First-principles data

1. ScHf2Zn9 in R-3m, no. 166: DFT (r2SCAN) compression modulus 110 GPa
2. Hf2Nb2C3 in C2/m, no. 12: DFT (r2SCAN) absolute value of eQV_zz/h at the niobium nucleus 83.2 MHz, highest ν_NQR(Nb) 13.7 MHz